We ran DFT-PBE on InAl3Ag4Te8 (C2, monoclinic) and found that its reciprocal of the direction-averaged inverse hole effective mass is 0.203 m0 and its formation energy referenced to the I-42d phases of AgInTe2 and AgAlTe2 is 2.644 meV per atom.
We ran DFT-r2SCAN on Y3NbO7 (Cmcm) and found that its reciprocal of the direction-averaged inverse hole effective mass is 2.017 m0.
When Rb2KCsI2Br2 (I-4m2, tetragonal) is calculated with PBEsol+D3(BJ) (remark: doubtful), the reciprocal of the direction-averaged inverse hole effective mass is 0.890 m0.
We ran optB88-vdW on a two-dimensional structure of ZrHfSe4 (P21/m, monoclinic) (2-layer) and found that its reciprocal of the direction-averaged inverse hole effective mass is 0.177 m0.
When InSbSe3 (R3m, rhombohedral) is calculated with DFT (LDA) (remark: doubtful: the gap is so narrow that the bands may be inverted), the reciprocal of the direction-averaged inverse hole effective mass is 0.302 m0.
When LuGaAl2O6 (R3) is calculated with DFT-PBEsol, the reciprocal of the direction-averaged inverse hole effective mass is 1.875 m0.
We ran DFT-r2SCAN on W2Se3Te (Pmn21, orthorhombic) and found that its reciprocal of the direction-averaged inverse hole effective mass is 0.948 m0.
When Sn4MgGeO6 (Pmm2, orthorhombic) is calculated with r2SCAN+rVV10 (remark: doubtful: the gap is so narrow that the bands may be inverted), the reciprocal of the direction-averaged inverse hole effective mass is 0.890 m0.
When HfGeSi4N8 (Pm, monoclinic) is calculated with DFT (LDA), the reciprocal of the direction-averaged inverse hole effective mass is 1.268 m0.
When TiHf2SrBa2O9 (Cmmm, orthorhombic) is calculated with PBEsol+U (remark: doubtful), the reciprocal of the direction-averaged inverse hole effective mass is 1.354 m0.
When Al3P2As (Imm2, orthorhombic) is calculated with DFT-PBE, the reciprocal of the direction-averaged inverse hole effective mass is 0.308 m0, the modulus of rigidity (Hill average) is 44.35 GPa and the VRH-averaged elastic modulus E is 111.7 GPa.
When PtSnS4 (C2/m, monoclinic) is calculated with DFT-r2SCAN (remark: doubtful), the reciprocal of the direction-averaged inverse hole effective mass is 0.530 m0.
We ran PW91 on Ti2GeO6 (C2, monoclinic) (remark: doubtful) and found that its reciprocal of the direction-averaged inverse hole effective mass is 2.445 m0.
When Pb2SSe (Cm) is calculated with DFT-r2SCAN (remark: doubtful), the reciprocal of the direction-averaged inverse hole effective mass is 0.389 m0.
When a two-dimensional structure of Bi2Sb4Te9 (C2/m, monoclinic) (2-layer) is calculated with PBE+D3(BJ), the reciprocal of the direction-averaged inverse hole effective mass is 0.288 m0.
We ran r2SCAN+rVV10 on Cd2Mg2S2TeSe (Cmm2, orthorhombic) and found that its reciprocal of the direction-averaged inverse hole effective mass is 0.412 m0.